Compound & Case & Theory & Remark & Quadrupole coupling C_Q of ¹⁷O [MHz] \\
\hline
amorphous InZnO_x (In/Zn = 1/2) & O atom (bonded to 1 In and 3 Zn; 2.85 Å from the defect) at an O vacancy holding two H (charge 0; as two H on metals; the missing O was bonded to 1 In and 3 Zn; nearest metals Zn at 1.8 Å, In at 1.8 Å, Zn at 2.2 Å, Zn at 2.7 Å and In at 3.2 Å) & LAK on r2SCAN geometries & such values missed their lab check; a learned potential made the glass & 2.31 \\
amorphous InGaZnO4 & O atom (bonded to 3 In and 1 Ga; 3.38 Å from the defect) at an O vacancy holding one H (charge -1; as H on metal; the missing O was bonded to 1 In, 2 Ga and 1 Zn; nearest metals Ga at 1.5 Å, Zn at 1.7 Å, In at 2.4 Å, Ga at 2.5 Å and Ga at 2.9 Å) & LAK on r2SCAN geometries & such values missed their lab check; a learned potential made the glass; it may ionize in a larger cell; metals trap two of the electrons, and in HSE06 such forms are almost never as stable as charge +1 & 2.63 \\
amorphous In-Ga-Zn oxide (In:Ga:Zn = 3:1:1) & O atom (bonded to 4 In at 2.05 to 2.22 Å), defect-free, quenched sample 7 & HSE06 on r2SCAN geometries & such values missed their lab check; a learned potential made the glass & -2.57 \\
amorphous GaZnO_x (Ga/Zn = 1/5) & O atom (bonded to 4 Zn; 3.39 Å from the defect) at interstitial H (charge -1; as a hydroxyl; nearest metals Zn at 2.3 Å, Zn at 2.4 Å, Zn at 2.6 Å, Ga at 2.6 Å and Zn at 2.6 Å) & HSE06 on r2SCAN geometries & such values missed their lab check; a learned potential made the glass; metals trap two of the electrons, and in HSE06 such forms are almost never as stable as charge +1; includes a lasting rearrangement of the glass & 1.98 \\